compound, symmetry, system, functional, result
Sr2FeMnO6, Fm-3m, -, PBEsol, total magnetic moment per atom 0.7 Bohr magnetons per atom
Ge3SiO8, "Cmmm, #65", "(001) biaxial strain, ε = +3%", PBEsol, frequency of the lowest Γ-point optical mode (negative values denote imaginary frequencies) 146.8 cm^-1; average high-frequency dielectric constant 4.219; polarization-averaged long-wavelength refractive index 2.054